KMg4PAs2 (P4/mmm, #123) (pressure: 4 GPa) was studied in LDA, where its theoretical lowest direct band-gap energy E_dir equals 0.939 eV.
Within vdW-DF2, In4Al2P3Sb2As (R3, #146) is found to have a formation energy from the elements of -0.2 eV/atom.
Within r²SCAN, In4GaB2P7 (Imm2) is found to have a theoretical bandgap of 0.5 eV.
Within HSE06, Sm3S4 (I-43d, #220) is found to have a largest atomic spin magnetic moment of 5.275 μB.
Within HSE06, Ca3MgGe6 (Pm) is found to have a formation energy from the elements of -0.2 eV/atom.
Within PBEsol+SOC, VTaMnGe (F-43m) (on the lattice of VCrMnGe) is found to have an electronic density of states near the Fermi level (within about 0.2 eV) of 1.071 states/eV per atom and a largest atomic spin magnetic moment of 0.001 μB.
Ni2In-type CaH2 (P63/mmc before relaxation) was studied in r2SCAN+D3(BJ), where its median ħω of optical transitions equals 5.802 eV.
Within SevenNet-l3i5 (machine-learned potential), SmSb2O4Cl (P4/mmm) is found to have a B0 of 72 GPa.